Computed values

Formula; Space group; experiment; Functional; Result
Cd3B2O4F4; C2; -; r2SCAN+rVV10; net spin moment 0.00 Bohr magnetons per atom
Ruddlesden–Popper Cs2SnI2Cl2; -; optical gap 2.62 eV (powder, diffuse reflectance); DD-RSH-CAM with spin-orbit coupling; calculated VBM–CBM gap 2.59 eV
KIn2; Imma; -; DFT (r2SCAN); ΔH_f -0.27 eV/atom
CaMn3Ge4O12; Im-3; -; DFT (r2SCAN); atomic volume 9.9 Å^3/atom
claudetite II (As2O3); -; band gap 4.0 eV (monoclinic); hybrid DFT (HSE06); calculated minimum direct band gap 4.69 eV
Cu2MgO4; I41/a; -; r2SCAN+rVV10; atomic volume 9.5 Å^3/atom
CsCrBr3; Cmcm; -; hybrid DFT (HSE06); calculated minimum direct band gap 2.34 eV
Cs2CuMnF6; I4/mmm; -; r2SCAN+rVV10; atomic volume 15.4 Å^3/atom
V2CN; P63/mmc; -; DFT (r2SCAN); ΔH_f -0.83 eV/atom
WOsPt; Pnma; -; DFT (r2SCAN); ΔH_f -0.11 eV/atom
NbOsSb; F-43m; -; r2SCAN+rVV10; ΔH_f -0.37 eV/atom
La2CuZn4; P4/nmm; -; DFT (r2SCAN); ΔH_f -0.23 eV/atom